DFT results

At the HSE06 level, a Si vacancy near the interface of SiO2 on 4H-SiC(1-100) (5.5 Å into the 4H-SiC from interface 1, at a site bonded to 4 C) (remark: one site in one model; the defect moves or rebonds away from this site; this method missed its lab check) shows an E(+2/+1) − E_V in terms of the 4H-SiC valence band edge of 1.26 eV, a thermodynamic charge-transition level ε(+2/+1) below the conduction-band minimum of 4H-SiC of 1.87 eV, an E_t − E_v (+2/+1), a-SiO2 of 3.42 eV, an energy from the +2/+1 transition level up to the amorphous SiO2 CBM of 4.05 eV, an E(+1/0) − E_V in terms of the 4H-SiC valence band edge of 2.06 eV and a thermodynamic charge-transition level ε(+1/0) below the conduction-band minimum of 4H-SiC of 1.07 eV.